Task: estimate the rSCAN result for Be5Sc (space group P6/mmm, hexagonal).
Answer: cell volume per atom 10.4 Å3/atom

Task: estimate the PBEsol result for Be2Zn3Se4Te (space group R3m, rhombohedral) (remark: without LO-TO splitting).
Answer: highest-frequency Γ mode without LO–TO splitting 541 cm^-1

Q: What does r²SCAN give for BaSr3Ti4O12 (space group P4/mmm, tetragonal) (remark: without LO-TO splitting)?
A: The highest-frequency Γ mode without LO–TO splitting is 776 cm^-1.

Task: estimate the rMS-RPBEl result for LaLuCo2Si2 (space group Imma, orthorhombic) (remark: doubtful: it includes the strain energy of another functional's geometry).
Answer: heat of formation -0.67 eV atom⁻¹

Q: What does ωB97X give for Ga2AlPAs2 (space group P3m1) (at 2 GPa)?
A: The cell volume per atom is 21.4 Å3/atom.

Q: What does WC give for WAl2Cu (space group P4/mmm)?
A: The density of states within about 0.2 eV of the Fermi energy is 0.483 states/eV per atom and the average Fermi velocity is 5.902 10⁵ m/s.

Q: What does WC give for CsAgTe (space group P63/mmc)?
A: The calculated electronic band gap is 0.45 eV.

Task: estimate the LDA result for NiCo3 (space group Pm-3m, cubic) (on the lattice of MoCo3).
Answer: lowest zone-center optical phonon frequency (negative if imaginary) 153.3 cm^-1

Task: estimate the r2SCAN+rVV10 result for Mg3MnO4 (space group Pm-3m).
Answer: largest atomic spin magnetic moment 4.245 Bohr magnetons

Task: estimate the HSEsol result for ScNbO4 (space group Cmc21, orthorhombic) (+0.8% biaxial strain in the (001) plane) (remark: without LO-TO splitting).
Answer: highest-frequency Γ mode without LO–TO splitting 985 cm^-1

Q: What does rVV10 give for SO2 (space group Aea2, orthorhombic)?
A: The heat of formation is -1.17 eV atom⁻¹.

Q: What does r²SCAN give for Hf3ZrTa4N4 (space group I4mm, tetragonal)?
A: The density of states within about 0.4 eV of the Fermi energy is 0.429 states/eV per atom, the highest Gamma-point phonon wavenumber of the calculated cell is 588.5 cm^-1 and the mixing energy relative to ZrTaN and HfTaN in the P4/nmm structure is 1.063 meV/atom.

Task: estimate the LAK result for ordered AlP0.75As0.25 (space group Pmm2, orthorhombic) (remark: doubtful: it includes the strain energy of another functional's geometry).
Answer: heat of formation -0.71 eV atom⁻¹

Q: What does r²SCAN give for CdCN2 (space group R-3m, rhombohedral) (+0.75% uniaxial strain along [11-20])?
A: The lowest zone-center optical phonon frequency (negative if imaginary) is 191.3 cm^-1, the average high-frequency dielectric constant is 4.140 and the directionally averaged long-wavelength refractive index is 2.035.

Q: What does PBEsol give for Mg3SiO (space group Pm-3m, cubic)?
A: The calculated electronic band gap is 0.00 eV.

Q: What does PBEsol give for Sc2GaN3 (space group Pmmm)?
A: The Debye temperature from elastic constants is 783.4 K.

Task: estimate the r2SCAN+D3(BJ)-ATM result for Y2AlInO6 (space group Cm, monoclinic) (remark: doubtful: it includes the strain energy of another functional's geometry).
Answer: mixing energy relative to YInO3 and YAlO3 in the P63cm structure -4.881 meV/atom

Task: estimate the r²SCAN result for ScGa4AlP6 (space group P3m1).
Answer: calculated min. direct gap 2.044 eV

Task: estimate the HSE06 result for SrCuNiZn2 (space group Cmcm, orthorhombic) (on the lattice of SrNiAuZn2).
Answer: density of states within about 0.2 eV of the Fermi energy 0.416 states/eV per atom

Q: What does HSE06 give for AgSbSe (space group Pmn21) (remark: doubtful: it includes the strain energy of another functional's geometry)?
A: The heat of formation is -0.02 eV atom⁻¹.

Task: estimate the r²SCAN result for Ti3Mn3IrRh2Sn3 (space group Imm2, orthorhombic).
Answer: cell volume per atom 14.8 Å3/atom

Q: What does MACE-MPA-0 (machine-learned potential) give for Cd6Te5Se (space group Cm, monoclinic) (+1.5% biaxial strain in the (010) plane)?
A: The elastic strain energy is 2.721 meV/atom and the average in-plane stress (tensile positive) is 0.823 GPa.

Q: What does r²SCAN give for ordered Nb0.5Ta0.5Mo2 (space group Cmmm, orthorhombic)?
A: The unit-cell edge length a is 4.510 angstrom, the lattice constant b is 9.634 angstrom, the lattice parameter c is 4.511 angstrom, the mass density is 11.14 g/cm3, the mean distance to the closest neighbouring atom is 2.746 angstrom and the min. Mo–1NN distance is 2.722 angstrom.

Task: estimate the PBEsol result for stannite Cu2HgGeS4 (space group I-42m) (-1% biaxial strain in the (110) plane).
Answer: elastic strain energy 1.683 meV/atom and average in-plane stress (tensile positive) -1.394 GPa

Task: estimate the PBEsol result for MgAgI3 (space group R-3, rhombohedral).
Answer: K0 14 GPa

Task: estimate the HSE06 result for Ba2Pt2SnSbGe4 (space group Amm2).
Answer: density of states within about 0.2 eV of the Fermi energy 0.302 states/eV per atom

Task: estimate the HSE06 result for LaAu2ZnGe2 (space group P-3m1, trigonal).
Answer: density of states within about 0.2 eV of the Fermi energy 0.342 states/eV per atom

Q: What does PBEsol give for ordered MgS0.2Se0.8 (space group Immm, orthorhombic) (at 4 GPa)?
A: The lowest zone-center optical phonon frequency (negative if imaginary) is 90.07 cm^-1, the mean κ_lat (T = 300 K) is 10.09 W m-1 K-1 and the isotopically pure lattice thermal conductivity κ_pure at 300 K, averaged over x, y and z is 10.36 W m-1 K-1.

Task: estimate the r²SCAN result for Si2Sb2Te5Se (space group P1).
Answer: me* 0.15 m₀

Q: What does PBEsol give for NaAuO2 (space group C2/m, monoclinic)?
A: The cell volume per atom is 13.4 Å3/atom.

Task: estimate the HSE06 result for WN2 (space group Fd-3m, cubic) (remark: without LO-TO splitting).
Answer: highest-frequency Γ mode without LO–TO splitting 1280 cm^-1

Q: What does MACE-MPA-0 (machine-learned potential) give for YHf2 (space group R-3m, rhombohedral)?
A: The heat of formation is 0.11 eV atom⁻¹.